r²SCAN predicts that LiNb<sub>6</sub>Sb<sub>4</sub>Te<sub>10</sub> [#217] has a magnetic moment per atom of 0.0 Bohr magnetons per atom. r²SCAN gives As<sub>2</sub>CoNi [#51] a magnetic moment per atom of 0.0 Bohr magnetons per atom. r2SCAN+rVV10 predicts that InSe [P3m1] has a volume of 31 Å³ per atom. r²SCAN gives elpasolite ScNaCs₂F₆ [#225] an E<sub>form</sub> of -3.6 eV/atom.